We ran AM05 on Nb3CrC4 (Pm-3m) (under biaxial strain of +1% in the (001) plane) and found that its density of states N(E) averaged over approximately E_F ± 0.2 eV is 0.366 states/eV per atom, its spin polarization near E_F is 2.61 %, its largest local spin magnetic moment μ_spin is 2.069 μ_B, its E_strain is 4.842 meV/atom and its mean in-plane stress σ_∥ (positive = tensile) is 7.263 GPa.

We ran r2SCAN+D3(BJ) on AcHgO6I (P312) (under biaxial strain of -1.5% in the (0001) plane) and found that its theoretical E_g is 2.19 eV.

We ran DFT (PBEsol) on TlAsF6 (R-3) and found that its lowest zone-center optical phonon frequency (negative if imaginary) is 33.64 1/cm, its ε_∞ (isotropic average) is 2.424, its n_∞ (orientational average) is 1.557 and its Δn (n_e − n_o) is 0.031.

When MgSeF (C2/m) is calculated with r2SCAN meta-GGA, the V/N is 19.3 A^3/atom.

When Na2AgBi (Cmcm) is calculated with SevenNet-0 (machine-learned potential), the enthalpy of formation is -0.30 eV/atom.

We ran DFT-LDA on ZnO (F-43m) (+2.4% uniaxial strain along [001]) and found that its E_strain is 1.078 meV/atom and its longitudinal stress in uniaxial tension (+) or compression (−) is 1.496 GPa.

We ran SevenNet-l3i5 (machine-learned potential) on HgZn3SeTe3 (R3m) and found that its G_VRH is 16.34 GPa, its isotropic Young's modulus in the Voigt–Reuss–Hill (VRH) scheme is 43.38 GPa, its c11 is 67.32 GPa, its c12 is 30.58 GPa, its c13 is 25.97 GPa and its c33 is 76.93 GPa.

We ran r2SCAN meta-GGA on Zn5NiO6 (C2/m) and found that its enthalpy of formation is -1.46 eV/atom.

We ran DFT-LDA on Bi3SbTe4I4 (P3m1) and found that its c33 is 33.20 GPa, its c44 is 15.15 GPa, its largest normal-mode wavenumber at the simulation cell's Brillouin-zone center is 163.6 1/cm, its E_mix (ref. BiTeI and SbTeI, both P3m1) is -0.061 meV/atom and its Voigt-Reuss-Hill Poisson ratio ν_VRH is 0.260.

We ran WC on Ge3Te (P4/mmm) (remark: doubtful) and found that its density of states N(E) averaged over approximately E_F ± 0.2 eV is 0.470 states/eV per atom and its avg. Fermi velocity v_F is 8.179 10⁵ m/s.

We ran PET-OMAD-S (machine-learned potential) on TaNb2AlB8 (P6/mmm) and found that its V/N is 9.0 A^3/atom.

We ran PBEsol+SOC on CrIrAu2 (P4/mmm) and found that its density of states N(E) averaged over approximately E_F ± 0.4 eV is 0.944 states/eV per atom, its largest local spin magnetic moment μ_spin is 3.095 μ_B and its maximum absolute m_orb over all atomic sites is 0.155 μ_B.

We ran DFT (PBEsol) on NaKSeS (P3m1) and found that its theoretical E_g is 0.35 eV.

We ran optB88-vdW on AgCd2AlSe4 (I-42m) and found that its V/N is 27.7 A^3/atom.

We ran r2SCAN meta-GGA on RuCuAl6 (Fm-3m) and found that its theoretical E_g is 0.00 eV.

We ran HSEsol on Li3Ga (Fm-3m) (under biaxial strain of -3.6% in the (110) plane) and found that its lowest zone-center optical phonon frequency (negative if imaginary) is 216.5 1/cm.